{"formula": "gaseous Zr(NCO)(OMe)3⁻", "case": "doublet, anion of: (isocyanato)trimethoxozirconium", "xc": "ωB97X-D3(BJ)", "Zr partial atomic charge (Hirshfeld) [e]": 0.57, "Hirshfeld charge on the isocyanato ligand [e]": -0.54, "lowest net charge (Hirshfeld) on an individual methoxido ligand [e]": -0.35, "most positive Hirshfeld partial charge on a single methoxide ligand [e]": -0.34, "spin population (Hirshfeld) of the zirconium atom": 0.86, "Hirshfeld spin population on the isocyanato ligand": 0.04}
{"formula": "gaseous ZrOI", "case": "name: iodooxozirconium", "xc": "ωB97X-D3(BJ)", "Zr partial atomic charge (Hirshfeld) [e]": 0.65, "O partial atomic charge (Hirshfeld) [e]": -0.45, "I partial atomic charge (Hirshfeld) [e]": -0.20, "spin population (Hirshfeld) of the zirconium atom": 0.98, "spin population (Hirshfeld) of the oxygen atom": 0.00, "spin population (Hirshfeld) of the iodine atom": 0.02}
{"formula": "gaseous ZrCl2(OMe)⁻", "case": "singlet, anion of: dichloro(methoxo)zirconium", "xc": "ωB97X-D3(BJ)", "Zr partial atomic charge (Hirshfeld) [e]": 0.02, "Hirshfeld atomic charge of each Cl [e]": -0.36, "Hirshfeld partial charge on the methoxido ligand [e]": -0.30}
{"formula": "gaseous ZrCl4(NH3)⁺", "case": "doublet, cation of: amminetetrachlorozirconium", "xc": "ωB97X-D3(BJ)", "Zr partial atomic charge (Hirshfeld) [e]": 0.67, "least positive Hirshfeld charge at a single Cl center [e]": -0.08, "most positive Cl net atomic charge by Hirshfeld partitioning [e]": 0.08, "ammine ligand charge (Hirshfeld) [e]": 0.38, "spin population (Hirshfeld) of the zirconium atom": 0.01, "min. Hirshfeld spin on one Cl atom": 0.00}
{"formula": "gaseous ZrCl(OH)⁻", "case": "doublet, anion of: chloro(hydroxo)zirconium", "xc": "ωB97X-D3(BJ)", "Zr partial atomic charge (Hirshfeld) [e]": -0.29, "Cl partial atomic charge (Hirshfeld) [e]": -0.41, "hydroxo ligand Hirshfeld charge q(OH) [e]": -0.30, "spin population (Hirshfeld) of the zirconium atom": 0.99, "spin population (Hirshfeld) of the chlorine atom": 0.01, "Hirshfeld fragment spin population ρ_spin of the hydroxo ligand": 0.00}
{"formula": "gaseous ZrCp(NMe2)⁺", "case": "doublet, rearranged, cation of: (cyclopentadienyl)(dimethylamido)zirconium", "xc": "ωB97X-D3(BJ)", "Zr partial atomic charge (Hirshfeld) [e]": 0.73, "spin population (Hirshfeld) of the zirconium atom": 0.88}
{"formula": "gaseous ZrCl4(thf)", "case": "name: tetrachloro(tetrahydrofuran)zirconium", "xc": "ωB97X-D3(BJ)", "Zr partial atomic charge (Hirshfeld) [e]": 0.56, "least positive Hirshfeld charge at a single Cl center [e]": -0.21, "most positive Cl net atomic charge by Hirshfeld partitioning [e]": -0.19, "Hirshfeld charge on the tetrahydrofuran ligand [e]": 0.25}
{"formula": "gaseous Zr(MeCp)2Me(OMe)", "case": "name: methoxo(methyl)bis(methylcyclopentadienyl)zirconium", "xc": "ωB97X-D3(BJ)", "Zr partial atomic charge (Hirshfeld) [e]": 0.53, "least positive Hirshfeld charge on one methylcyclopentadienyl ligand [e]": -0.04, "most positive Hirshfeld charge on one methylcyclopentadienyl ligand [e]": -0.02, "charge on the methyl ligand from Hirshfeld population analysis [e]": -0.24, "Hirshfeld partial charge on the methoxido ligand [e]": -0.22}